compound, symmetry, case, method, remark, top zone-centre optical mode [cm-1]
SnSi2Ge3, I-4m2, -, AM05, without LO-TO splitting, 386
Be2Cd3S4Te, I-4m2, -, PBEsol, without LO-TO splitting, 523
SrPd2As2 (strontium palladium arsenide), I4/mmm, pressurized to 4 GPa, LDA, without LO-TO splitting, 249
HfTi3O8 (hafnium titanium oxide), Cmmm, under biaxial strain of -0.5% in the (001) plane, PBEsol, without LO-TO splitting, 808
WSnS4, P-3m1, -, PBE+D3(BJ), without LO-TO splitting, 406
GaAlAsSb, P3m1, -, LDA, without LO-TO splitting, 330
Cs2Pb2Br3I3, Pmmm, -, PBEsol, without LO-TO splitting, 117
LiPbAs (lithium lead arsenide), P4_2/mmc, -, r2SCAN, without LO-TO splitting, 530